Q: What does RPBE give for cubic Al2W (Fm-3m)?
A: The D(E) averaged from about 0.2 eV below to about 0.2 eV above EF is 1.132 states/eV per atom and the Fermi-surface average of vF is 3.851 10⁵ m/s.

Task: estimate the PBEsol result for monoclinic AlIn4N2As3 (C2).
Answer: lowest zone-centre optic mode frequency (negative when imaginary) 65.68 1/cm

Task: estimate the HSE06@PBE result for SbBN2 (R3).
Answer: calculated direct gap Eg,dir 3.561 eV

Q: What does LDA give for a sheet of SnGeSeTe (+3% uniaxial strain along the shortest lattice vector) (remark: doubtful)?
A: The ionisation energy is 5.12 eV.

Task: estimate the PBEsol result for orthorhombic ZnSrOTe (Cmcm) (keeping the SrNiOTe lattice).
Answer: average nearest-neighbor distance ⟨dNN⟩ 2.312 Å and Zn-site bond length averaged over the 3 nearest neighbours 1.957 Å

Task: estimate the r²SCAN result for monoclinic GaIn3N4 (Pm) (+3% strain along [010], no Poisson relaxation).
Answer: calculated band gap Eg 0.27 eV

Task: estimate the MACE-MPA-0 (machine-learned potential) result for stannite-type SnZnCu2S4 (+1.6% isotropic strain within the (100) plane).
Answer: strain energy per atom 1.959 meV/atom and average of the two in-plane principal stresses (tension taken as positive) 0.954 GPa

Q: What does HSE06@PBE give for orthorhombic HfSrO3 (Cmcm)?
A: The calculated band gap Eg is 5.73 eV.
Experimentally, HfSrO3 (cubic perovskite, Pm-3m) has a band gap of 6.1 eV.

Q: What does MACE-MPA-0 (machine-learned potential) give for rutile-type IrO2 (+1.5% isotropic strain within the (110) plane)?
A: The lowest zone-centre optic mode frequency (negative when imaginary) is 146.3 1/cm.

Q: What does PET-OMat-S+D3(BJ) (machine-learned potential) give for tetragonal CuLi3O3 (P4_2/mnm) (-1.5% isotropic strain within the (001) plane)?
A: The strain energy per atom is 1.383 meV/atom and the average of the two in-plane principal stresses (tension taken as positive) is -1.505 GPa.

Task: estimate the PET-OMAD-S (machine-learned potential) result for Mg5S4Se (I-4m2).
Answer: formation enthalpy -1.37 eV atom⁻¹

Task: estimate the r²SCAN result for CoRuAl2 (Fm-3m).
Answer: cell volume per atom 12.3 Å³ per atom